According to transition-state theory on optB88-vdW//r2SCAN+rVV10 (no better than guessing on published processes), the initial uptake of (cyclopentadienyl)tris(dimethylamido)hafnium after the inhibitor butanoic acid (100 Pa; a full layer wherever it stays) on clean (110) surface of tungsten in comparison with amorphous SiO2 bearing 4.1 OH per square nanometer (precursor at 10 Pa) (remark: r2SCAN+rVV10 missed its lab check on sticking probabilities; first steps on ideal surfaces, not a film's selectivity; one patch of a glass that a learned potential made; the slab has a lower form; this approach missed its lab check on selectivity; uptake on SiO2 is rough; uptake on W(110) is rough) has a log10 of the uptake selectivity for W(110) over SiO2 (ratio of rates) at 150 °C of 3.2, a log10 of the uptake selectivity for W(110) over SiO2 (ratio of rates) at 250 °C of 2.2 and a log10 of the uptake selectivity for W(110) over SiO2 (ratio of rates) at 350 °C of 1.5.